Simulation summary

cubic GaAs, Ga on the As site (Ga_As), charge -1, spin 1/2, about C3v symmetry, nucleus: Ga with 4 Ga at 2.38 to 2.55 Å, part of the defect and with the most spin by r2SCAN on HSE06 geometries → integrated spin magnetization in the atom's Voronoi volume 0.218 electrons